Calculated properties

Cs2TiS3 (space group Cmcm)
functional: r2SCAN+rVV10
formation energy per atom: -1.66 eV/atom

WN (space group No. 166)
functional: GGA-PBE
formation energy per atom: 0.01 eV/atom
measured: WN (phase not stated): formation enthalpy -24 kJ/mol